First-principles data

gaseous HfCl4(thf)⁺, doublet, cation of: tetrachloro(tetrahydrofuran)hafnium
functional: ωB97X-D3(BJ)
highest Hirshfeld-partitioned spin population at a single Cl center: 0.54
Hirshfeld spin population on the tetrahydrofuran ligand: 0.00

gaseous TiCl3Br⁺, doublet, cation of: bromotrichlorotitanium
functional: ωB97X-D3(BJ)
highest Hirshfeld-partitioned spin population at a single Cl center: 0.31
net Hirshfeld spin population at the Br site: 0.71

gaseous HfCl3(NSi2H6)⁻, doublet, anion of: trichloro(disilylamido)hafnium
functional: ωB97X-D3(BJ)
highest Hirshfeld-partitioned spin population at a single Cl center: 0.04
Hirshfeld spin population on the disilylamido ligand: 0.07

gaseous SiCl3(OCH2CF3)⁺, doublet, cation of: trichloro(2,2,2-trifluoroethoxy)silane
functional: ωB97X-D3(BJ)
highest Hirshfeld-partitioned spin population at a single Cl center: 0.01
Hirshfeld spin population on the 2,2,2-trifluoroethoxo ligand: 0.96

gaseous SbCl3(OH2)⁺, doublet, cation of: aquatrichloroantimony
functional: ωB97X-D3(BJ)
highest Hirshfeld-partitioned spin population at a single Cl center: 0.25
Hirshfeld spin population on the aqua ligand: 0.09

gaseous GeCl3(NSi2H6)⁻, doublet, anion of: trichloro(disilylamino)germane
functional: ωB97X-D3(BJ)
highest Hirshfeld-partitioned spin population at a single Cl center: 0.21
Hirshfeld spin population on the disilylamido ligand: 0.05

gaseous SnCl2(OEt), name: dichloro(ethoxo)tin
functional: ωB97X-D3(BJ)
highest Hirshfeld-partitioned spin population at a single Cl center: 0.14
Hirshfeld (stockholder) spin population on the OCH₂CH₃ ligand: 0.17

gaseous SiCl3(OtBu)⁻, doublet, anion of: (tert-butoxy)trichlorosilane
functional: ωB97X-D3(BJ)
highest Hirshfeld-partitioned spin population at a single Cl center: 0.19
Hirshfeld spin on the OC(CH3)3 fragment: 0.05

gaseous ZrCl4(PMe3)⁺, doublet, cation of: tetrachloro(trimethylphosphine)zirconium
functional: ωB97X-D3(BJ)
highest Hirshfeld-partitioned spin population at a single Cl center: 0.05
PMe3 Hirshfeld spin population: 0.82

gaseous NiCl2(py)⁺, doublet, cation of: dichloro(pyridine)nickel
functional: ωB97X-D3(BJ)
remark: a ground state's spin is unsure
highest Hirshfeld-partitioned spin population at a single Cl center: -0.35
Hirshfeld spin population on the pyridine ligand: 0.04

gaseous WCl3Br2, name: dibromotrichlorotungsten
functional: ωB97X-D3(BJ)
highest Hirshfeld-partitioned spin population at a single Cl center: 0.08
Hirshfeld N_α − N_β for each Br atom: 0.04

gaseous ScCl2Br⁺, doublet, cation of: bromodichloroscandium
functional: ωB97X-D3(BJ)
highest Hirshfeld-partitioned spin population at a single Cl center: 0.34
net Hirshfeld spin population at the Br site: 0.65